{"compound": "Cu2O(100) model of the Cu native oxide, with 5.6 bridging OH sites per nm²", "system": "tricarbonyl(trimethylenemethane)ruthenium adsorbed on a full inhibitor layer of butylphosphonic acid (bound by BuPO3H2 + OH* → PC4H10O3* + H2O; 5.6 per nm²), less one molecule per cell,, 1.43 nm² periodic slab model", "method": "r2SCAN+rVV10", "remark": "the reference layer relaxed to a lower form", "shortest distance from the molecule's H to an inhibitor's H [Å]": 2.23, "height of the precursor's Ru above the undisturbed layer's top heavy atom [Å]": 1.5, "net Bader charge of the adsorbed molecule [e]": 0.00}
{"compound": "dissociation of Al(CH3CH(CH2)CH3)Br* into AlBr* and CH3CH(CH2)CH3* on Al-terminated γ-TiAl(110)", "method": "RPBE//rev-vdW-DF2", "activation barrier from the adsorbed reactant [eV]": 0.44}
{"compound": "a-In–Ga–Zn–O with cation ratio In:Ga:Zn = 2:3:1", "system": "O atom (bonded to 2 Ga and 2 Zn at 1.88 to 2.12 Å), pristine, quenched model 1", "method": "DFT-r2SCAN", "remark": "such values missed their lab check; a learned potential made the glass", "quadrupole coupling C_Q of ¹⁷O [MHz]": -3.05, "field-gradient asymmetry η": 0.40}
{"compound": "monoclinic zirconia", "system": "nitrogen–hydrogen defect pair (N(O)–H(i)), charge -1, spin 1/2, on the O site with 3 Zr at a mean 2.09 Å, about C1 symmetry, nucleus: Zr with 6 O at 2.13 to 2.28 Å, 1 N at 2.17 Å and 1 H at 2.41 Å, with the most spin", "method": "PBEsol on HSE06 geometries", "remark": "not checked against measurements; this charge is never the stable one", "quadrupole coupling eQVzz/h of ⁹¹Zr [MHz]": 22.1}
{"compound": "gas-phase protolysis WH2Cp2 + N2H4 → WH2(NH2NH)Cp + CpH", "method": "ωB97X-D3(BJ)", "reaction entropy at 298 K and 1 bar [J/(mol K)]": 29.7, "zero-point contribution to the reaction enthalpy [kJ/mol]": -7.8}
{"compound": "P2O5-SiO2 glass with an atomic ratio Si:P of 8:1 (model composition Si32P4O74)", "system": "one CO molecule, diffusion bottleneck of a single cell, in an Si9P1O10 ring, centered 2.13 Å from the closest atom of the guest-free glass, closest contact d(C–O) = 2.47 Å", "method": "r2SCAN on r2SCAN+rVV10 geometries", "remark": "not checked against measurements; the glass is a bond-switching model", "barrier to permeation (highest point of the easiest path through the glass, relative to the free gas) [eV]": 0.95, "barrier to diffusion (highest point of the easiest path through the glass, relative to the lowest site) [eV]": 0.97}
{"compound": "aqueous cleavage of the Si-O bond of Si(OSi(OH)3)(OH)2-OSi(OH)3 (a cluster model of SiO2) by acid hydrolysis with H3O⁺", "system": "plus 3 explicit H2O, etchant conc. 1 M, proceeding associatively", "method": "ωB97M-V/C-PCM//B3LYP-D4", "remark": "this method missed its lab check; the change with temperature is unreliable; probably too high, as the hydronium must stay beside the bond", "log10 of the Eyring rate per bond in s⁻¹ (80 °C, 1 mol/L of etchant)": -0.4, "log10 of the Eyring rate per bond in s⁻¹ (160 °C, 1 mol/L of etchant)": 0.0}
{"compound": "elementary step *CH3CH2CHC → *CH3CHCHC + *H on the Ni/Si-terminated (010) facet of NiSi in the cell setting with b < a < c", "method": "harmonic transition-state theory on RPBE//rev-vdW-DF2", "log10 of the forward rate constant in s⁻¹ (200 °C)": 6.0, "log10 of the forward rate constant in s⁻¹ (300 °C)": 7.3, "log10 of the forward rate constant in s⁻¹ (400 °C)": 8.2, "log10 of the backward rate constant in s⁻¹ (300 °C, per site at unit coverages)": 6.7}
{"compound": "N2H4 adsorbed on the Ru(10-11) surface", "method": "rev-vdW-DF2", "remark": "this method missed its lab check on binding energies", "harmonic free energy of adsorption at 10 Pa (200 °C) [eV]": -0.54, "harmonic free energy of adsorption at 10 Pa (300 °C) [eV]": -0.28, "harmonic free energy of adsorption at 10 Pa (400 °C) [eV]": -0.02}
{"compound": "glassy Ga2O3", "system": "O atom (bonded to 3 Ga; 2.77 Å from the defect) at an O vacancy holding two H (charge +2; as one H on metal and a hydroxyl; the missing O was bonded to 3 Ga; nearest metals Ga at 1.8 Å, Ga at 1.8 Å, Ga at 2.6 Å, Ga at 3.1 Å and Ga at 3.5 Å)", "method": "HSE06 on r2SCAN geometries", "remark": "such values missed their lab check; a learned potential made the glass", "quadrupole coupling C_Q of ¹⁷O [MHz]": 6.67}
{"compound": "elementary step CH3CHCH* + * → CH2CHCH* + H* on RuAl(100) with Al termination", "method": "optB88-vdW//rev-vdW-DF2", "remark": "not checked against measurements", "reaction energy (each species adsorbed separately) [eV]": 0.05}
{"compound": "the reaction N2O* → N2* + O* on Ni(111)", "method": "rev-vdW-DF2", "N-O distance in the transition state (breaking bond) [Å]": 1.41, "magnitude of the transition state's imaginary frequency (rigid slab) [cm-1]": 35, "net Bader charge on the adsorbate in the transition state [e]": -1.12, "zero-point correction to the forward barrier [eV]": -0.02}